hafnium zirconate [Pc], La$_{Hf}$-H$_{i}$ associate, polar orthorhombic phase, Hf and Zr in alternate (001) planes, charge -1, spin 1/2, about C1 symmetry, nucleus: Zr with 7 O at 2.07 to 2.30 Å, with the most spin by r²SCAN on HSE06 geometries (remark: not checked against measurements; this charge is never the stable one) -> ⁹¹Zr quadrupole coupling constant C$_{Q}$ 36.8 MHz
monoclinic ZrO2 [P21/c], Nb on Zr's site, charge 0, spin 1/2, about C1 symmetry, nucleus: Zr with 7 O at 2.05 to 2.28 Å, 3.43 Å from the atom with the most spin by r²SCAN on HSE06 geometries (remark: not checked against measurements) -> ⁹¹Zr quadrupole coupling constant C$_{Q}$ -22.9 MHz
alpha-Al2O3 [R-3c], Y on Al's site next to Zr on Al's site, charge -1, spin 1, about C1 symmetry, nucleus: Zr with 6 O at 2.09 to 2.22 Å, part of the defect and with the most spin by r²SCAN on HSE06 geometries (remark: not checked against measurements; the sign means little, as η is near 1) -> ⁹¹Zr quadrupole coupling constant C$_{Q}$ -27.1 MHz
zirconium(IV) silicate [I4$_{1}$/amd], V$_{O}$-V$_{Si}$ associate, charge -3, spin 1/2, about Cs symmetry, nucleus: Zr with 7 O at 2.14 to 2.30 Å, with the most spin by r²SCAN on HSE06 geometries (remark: not checked against measurements) -> ⁹¹Zr quadrupole coupling constant C$_{Q}$ -22.6 MHz